1. InP [F-43m], Ni on In's site at the P core of the 90° Shockley partial, Burgers vector 1/6⟨112⟩, line along ⟨110⟩, glide plane (111), core structure: glide set, with the double-period reconstruction, one defect per 16.7 Å of line: HSE06 on r2SCAN geometries (remark: the same calculation in r2SCAN missed its lab check in Si; includes the potential of a charged line, which depends on the cell) segregation energy to the dislocation for charge state -1, sign chosen so that positive means attraction 0.71 eV
2. GaAs [F4̄3m], Ni interstitial at the As-core Lomer dislocation, Burgers vector 1/2⟨110⟩, line along ⟨110⟩, glide plane (001), core structure: 5/7 ring, one defect per 16.0 Å of line: r2SCAN (remark: this method missed its lab check in Si; the clean dislocation would itself be charged; the crystal between the cell's cores is strongly sheared) segregation energy to the dislocation for charge state 0, sign chosen so that positive means attraction 0.64 eV
3. SiC [P6₃mc], P_Si at the Si core of the vacancy-type Frank partial dislocation, 4H polytype, b = 1/4[0001], line direction ⟨11-20⟩, fault plane (0001), lowest-energy core found, one defect every 12.3 Å along the line: r2SCAN (remark: this method missed its lab check in Si) defect–dislocation binding energy at EF = EV + 0.57 eV, positive for attraction 0.77 eV, defect–dislocation binding energy at EF = EV + 1.74 eV, positive for attraction 1.39 eV
4. Si [Fd3̄m], Ga on an interstitial site at the Shockley partial with a 30° angle between Burgers vector and dislocation line, Burgers vector 1/6⟨112⟩, line along ⟨110⟩, glide plane (111), core structure: glide set, with its core atoms paired along the line, one defect per 15.4 Å of line: HSE06 on r2SCAN geometries (remark: the same calculation in r2SCAN missed its lab check) defect–dislocation binding energy at EF = EV + 0.16 eV, positive for attraction 1.60 eV, defect–dislocation binding energy at EF = EV + 1.11 eV, positive for attraction 1.76 eV